Computed values

compound; space group; method; result
Sc4Al3Si; Pmm2; DFT-r2SCAN; worst-axis resistivity scaling figure of merit ρ_0 × λ 26.2 ×10⁻¹⁶ Ω m²
ScCu₂Zn; P6₃/mmc; DFT-r2SCAN; worst-axis resistivity scaling figure of merit ρ_0 × λ 12.9 ×10⁻¹⁶ Ω m²
TaPd6Ga; P4/mmm; DFT-r2SCAN; worst-axis resistivity scaling figure of merit ρ_0 × λ 45.3 ×10⁻¹⁶ Ω m²
NdCo₄B; P6/mmm; DFT-r2SCAN; "worst-axis resistivity scaling figure of merit ρ_0 × λ 20.1 ×10⁻¹⁶ Ω m²; spin polarization of the current 38 %"
Ni₂₁Zn₂B₂₀; I4/mmm; DFT-r2SCAN; worst-axis resistivity scaling figure of merit ρ_0 × λ 34.7 ×10⁻¹⁶ Ω m²
alpha″-Fe₈N; -; DFT-r2SCAN; "worst-axis resistivity scaling figure of merit ρ_0 × λ 22.2 ×10⁻¹⁶ Ω m²; spin polarization of the current -20 %"
La₃Cu₂Ag; P-3m1; DFT-r2SCAN; worst-axis resistivity scaling figure of merit ρ_0 × λ 15.0 ×10⁻¹⁶ Ω m²
WRu₂Ir; Amm2; DFT-r2SCAN; worst-axis resistivity scaling figure of merit ρ_0 × λ 12.1 ×10⁻¹⁶ Ω m²
Ca₂Rh₄AlSi₃; P-4m2; DFT-r2SCAN; worst-axis resistivity scaling figure of merit ρ_0 × λ 27.4 ×10⁻¹⁶ Ω m²
La3Rh3Ga8; C2/m; DFT-r2SCAN; worst-axis resistivity scaling figure of merit ρ_0 × λ 60.6 ×10⁻¹⁶ Ω m²
Zr₃TiZn₄; P4/mmm; DFT-r2SCAN; worst-axis resistivity scaling figure of merit ρ_0 × λ 81.0 ×10⁻¹⁶ Ω m²
Nb₂Se; C2/m; DFT-r2SCAN; worst-axis resistivity scaling figure of merit ρ_0 × λ 31.1 ×10⁻¹⁶ Ω m²
RuZnSn₄; I4/mcm; DFT-r2SCAN; worst-axis resistivity scaling figure of merit ρ_0 × λ 66.7 ×10⁻¹⁶ Ω m²
Co₁₉Si₈B₄; C2; DFT-r2SCAN; "worst-axis resistivity scaling figure of merit ρ_0 × λ 55.9 ×10⁻¹⁶ Ω m²; spin polarization of the current 65 %"
Ir₂GaAl₃; Pmc2₁; DFT-r2SCAN; worst-axis resistivity scaling figure of merit ρ_0 × λ 32.6 ×10⁻¹⁶ Ω m²
SrZnSn2; P21/m; DFT-r2SCAN; worst-axis resistivity scaling figure of merit ρ_0 × λ 53.4 ×10⁻¹⁶ Ω m²